Formula  System  Functional  Remark  Result
(001) surface of tetragonal (P42/nmc) HfO2  indexed on the primitive cell, with water at a chemical potential of -1.5 eV from a free molecule's energy at 0 K, lowest termination found  r2SCAN+rVV10  not checked against measurements  surface energy 1.78 J/m²; water coverage 0 H2O per nm²
o-Hf0.5Zr0.5O2(110) surface (polar Pca21 phase)  polar axis c, with water at a chemical potential of -1.0 eV from a free molecule's energy at 0 K, lowest termination found  r2SCAN+rVV10  this method missed its lab check  surface energy 0.99 J/m²